1. NiSi2 [Fm-3m, No. 225], gold replacing silicon: DFT-r2SCAN (remark: not checked against measurements) solution energy (against bulk Au and bulk Si) -0.05 eV
2. Si2Ti [Cmcm, No. 63], nitrogen at an interstitial site, lowest-energy site, N coordinated by 3 Si and 2 Ti, N from NH3 with H2 as by-product: r²SCAN+rVV10 on rescaled r²SCAN geometries (remark: not checked against measurements) solution energy (without zero-point energy) 2.02 eV, solution energy (with zero-point energy from r2SCAN) 1.61 eV
3. CTa [Fm-3m, No. 225], cadmium replacing carbon: optB86b-vdW on r²SCAN geometries (remark: not checked against measurements) solution energy (against bulk Cd and diamond) 7.27 eV
4. Y2Si2O7 in the amorphous state, one Kr atom, lowest-energy interstitial site of one cell, centre 2.44 Å from the nearest pristine host atom, shortest contact with the host Kr···O 2.82 Å: r²SCAN+rVV10 (remark: not checked against measurements; a learned potential made the glass; bonds of the glass change) solution energy (from the free gas, negative if bound) 0.86 eV, zero-point correction to the solution energy 0.02 eV
5. NTa2 [P-31m, No. 162], zinc replacing tantalum: DFT-r2SCAN (remark: not checked against measurements) solution energy (against bulk Zn and bulk Ta) 2.30 eV
6. TaSi2 [P6222], P trapped at a vacancy of Ta, P next to 7 Si and 2 Ta, including the vacancy's formation, P taken from P2 gas, removed Ta referred to the pure element: r²SCAN+rVV10 on rescaled r²SCAN geometries (remark: not checked against measurements) solution energy (without zero-point energy) 3.52 eV, solution energy (with zero-point energy from r2SCAN) 3.53 eV
7. Ag [Fm-3m, No. 225], substitutional osmium: RPBE on r²SCAN geometries (remark: not checked against measurements) solution energy (against bulk Os) 2.99 eV
8. AlMo3 [Pm-3n, No. 223], platinum replacing aluminum, chemical-potential range limited by precipitation of the pure elements or by vacancies forming spontaneously, without other compounds as competing phases: optB86b-vdW on r²SCAN geometries (remark: not checked against measurements) solution energy (Mo-rich, Pt from bulk Pt) -0.31 eV, solution energy (Al-rich, Pt from bulk Pt) 0.60 eV
9. SiTi [Pnma, No. 62], ruthenium replacing titanium: RPBE on r²SCAN geometries (remark: not checked against measurements) solution energy (against bulk Ru and bulk Ti) 1.41 eV
10. an extra Si atom in amorphous Zr41Si11N48, relaxed from the largest voids, mean over sites: PBEsol on r²SCAN geometries (remark: not checked against measurements; a learned potential made the glass; the glass settled further at some sites) solution energy (against bulk Si) 0.07 eV
11. MoSi2 [I4/mmm, No. 139], lanthanum replacing silicon, chemical-potential range limited by precipitation of the pure elements or by vacancies forming spontaneously, without other compounds as competing phases: DFT-r2SCAN (remark: not checked against measurements; may not be converged with the cell's size) solution energy (Mo-rich, La from bulk La) 4.18 eV, solution energy (Si-rich, La from bulk La) 4.89 eV
12. Ta5N6 [P63/mcm], Zn on Ta's site, the lowest of the inequivalent sites: RPBE on r²SCAN geometries (remark: not checked against measurements) solution energy (against bulk Zn and bulk Ta) 1.35 eV
13. NTi2 [P4_2/mnm, No. 136], zinc replacing titanium, chemical-potential range limited by precipitation of the pure elements or by vacancies forming spontaneously, without other compounds as competing phases: RPBE on r²SCAN geometries (remark: not checked against measurements) solution energy (Ti-rich, Zn from bulk Zn) 3.03 eV, solution energy (N-rich, Zn from bulk Zn) 1.26 eV
14. an extra Ag atom in amorphous Si4O5N2, charge 0, mean over cells' lowest sites: HSE06 on r²SCAN geometries (remark: not checked against measurements; a learned potential made the glass; charge or spin leaves the guest in some cells) solution energy (against a free Ag atom) -0.59 eV
15. added Au atom in a-SiO2, total cell charge 0, mean over cells of the lowest-energy site: HSE06 on r²SCAN geometries (remark: not checked against measurements; a learned potential made the glass) solution energy (against a free Au atom) 0.05 eV
16. Ni2Si [Pnma, No. 62], argon at an interstitial site, most stable site, Ar takes a site of Si and pushes that atom out, Ar next to 9 Ni and 1 Si, host Si/Ni displaced off the lattice sites, Ar taken from Ar gas: DFT-r2SCAN (remark: not checked against measurements; the whole cell distorts with the interstitial, so it may depend much on the cell's size; the small cell strains the interstitial, raising its energy) solution energy (without zero-point energy) 11.15 eV, solution energy (with zero-point energy) 11.19 eV
17. GeO2 in the amorphous state, one HF molecule, lowest-energy interstitial site of one cell, centre 2.43 Å from the nearest pristine host atom, shortest contact with the host H···O 1.50 Å: PBE0-D3(BJ) on r²SCAN+rVV10 geometries (remark: not checked against measurements; a learned potential made the glass) solution energy (from the free gas, negative if bound) -0.46 eV
18. AlNi [Pm-3m, No. 221], antimony replacing nickel: PBEsol on r²SCAN geometries (remark: not checked against measurements; may not be converged with the cell's size) solution energy (against bulk Sb and bulk Ni) 3.95 eV
19. Ti2CN [I41/amd], interstitial O, most stable site, O takes a site of N and pushes that atom out, O next to 6 Ti and 1 C, one N atom moved from its own site to a site of C, host C displaced off the lattice sites, O taken from H2O with release of H2: DFT-r2SCAN (remark: not checked against measurements; the lowest interstitial has a host atom off its site, which may take a high barrier to reach; in the undisturbed crystal it would dissolve less, bind to vacancies much more strongly and perhaps move faster) solution energy (without zero-point energy) 3.22 eV, solution energy (with zero-point energy) 2.99 eV
20. Ge_i in Si-rich a-SiN:H with 13 at.% H, charge +1, Fermi level at the gap centre, ⟨lowest-energy site⟩ averaged over the simulation cells: r²SCAN+rVV10 on r²SCAN geometries (remark: not checked against measurements; the glass is a bond-switching model; an electronic state is unsure) solution energy (against bulk Ge) 2.15 eV, solution energy (against a free Ge atom) -1.91 eV
21. an extra Ge atom in amorphous SiBCN with 8% H, charge 0, mean over cells' lowest sites: DFT-r2SCAN (remark: not checked against measurements; the glass is a bond-switching model; the guest binds to a flaw of the glass in some cells; the glass settled further in some cells) solution energy (against bulk Ge) -0.29 eV, solution energy (against a free Ge atom) -4.17 eV
22. NTi [Fm-3m, No. 225], V_N–C complex, relative to the defect-free crystal, C adjacent to 6 Ti, CH4 as C source and H2 as by-product, pure N as reservoir for the removed N: RPBE on rescaled r²SCAN geometries (remark: not checked against measurements) solution energy (without zero-point energy) 2.50 eV, solution energy (with zero-point energy from r2SCAN) 1.98 eV
23. Ni [Fm-3m, No. 225], phosphorus at an interstitial site, ferromagnetic host, most favorable position, phosphorus adjacent to 6 nickel atoms, supplied by PH3 giving off H2: RPBE (remark: not checked against measurements) solution energy (without zero-point energy) 1.22 eV, solution energy (with zero-point energy) 1.07 eV
24. CoSi2 [Fm-3m, No. 225], V_Co–H complex, H neighboring 2 Si, incl. Co vacancy formation, μ_H from H2(g), μ_Co from pure Co: PBEsol on rescaled r²SCAN geometries (remark: not checked against measurements) solution energy (without zero-point energy) 2.66 eV, solution energy (with zero-point energy from r2SCAN) 2.69 eV
25. Mo3Si [Pm-3n, No. 223], germanium replacing molybdenum: RPBE on r²SCAN geometries (remark: not checked against measurements) solution energy (against bulk Ge and bulk Mo) 1.97 eV
26. AlN2Ti [I4_1/amd, No. 141], V_Al–He complex, He next to 6 N and 4 Al, one Ti atom moved from its own site to a site of Al, including the vacancy's formation, He taken from He gas, removed Al referred to the pure element: RPBE on rescaled r²SCAN geometries (remark: not checked against measurements) solution energy (without zero-point energy) 2.17 eV, solution energy (with zero-point energy from r2SCAN) 2.28 eV
27. amorphous organosilicate dielectric (SiCOH) containing one -CH3 group per silicon atom (simulated as Si22C22O33H66), one Kr atom, lowest-energy interstitial site of one cell, centre 2.84 Å from the nearest pristine host atom, shortest contact with the host Kr···H 2.95 Å: r²SCAN+rVV10 (remark: not checked against measurements; the glass is a bond-switching model) solution energy (from the free gas, negative if bound) -0.25 eV, zero-point correction to the solution energy 0.01 eV
28. NTa [P-6m2, No. 187], manganese replacing nitrogen: PBEsol on r²SCAN geometries (remark: not checked against measurements) solution energy (against bulk Mn and N2) 7.97 eV
29. Ti5Si3 [P63/mcm], Ca on Ti's site, the lowest of the inequivalent sites, rich limits set by the pure elements or spontaneous vacancies, ignoring other compounds: PBEsol on r²SCAN geometries (remark: not checked against measurements) solution energy (Ti-rich, Ca from bulk Ca) 1.99 eV, solution energy (Si-rich, Ca from bulk Ca) 0.65 eV
30. RuSi [Pm-3m, No. 221], beryllium replacing ruthenium, chemical-potential range limited by precipitation of the pure elements or by vacancies forming spontaneously, without other compounds as competing phases: optB86b-vdW on r²SCAN geometries (remark: not checked against measurements) solution energy (Ru-rich, Be from bulk Be) 2.19 eV, solution energy (Si-rich, Be from bulk Be) 1.59 eV
31. Al3Ni2 [P-3m1, No. 164], magnesium replacing aluminum, energetically preferred site among the inequivalent ones: PBEsol on r²SCAN geometries (remark: not checked against measurements) solution energy (against bulk Mg and bulk Al) 1.09 eV
32. B2Ta [P6/mmm, No. 191], zirconium replacing tantalum: optB86b-vdW on r²SCAN geometries (remark: not checked against measurements) solution energy (against bulk Zr and bulk Ta) -1.27 eV